Calculated properties

[r²SCAN] orthorhombic SnGaNb6 (Amm2, No. 38): CIE 1976 lightness = 79, colour parameter a* = 1, CIELAB b* = 3, CIE 1976 a,b chroma = 3
[r2SCAN+rVV10] monoclinic Sn6AuSe3S2 (C2/m, No. 12): CIE 1976 lightness = 80, colour parameter a* = 1, CIELAB b* = -1, CIE 1976 a,b chroma = 1
[r²SCAN] monoclinic Ir2BaAs2 (C2/c, No. 15): CIE 1976 lightness = 71, colour parameter a* = 2, CIELAB b* = 1, CIE 1976 a,b chroma = 2
[r2SCAN+rVV10] BaCu2BiSb (P4/nmm): CIE 1976 lightness = 71, colour parameter a* = -3, CIELAB b* = -6, CIE 1976 a,b chroma = 7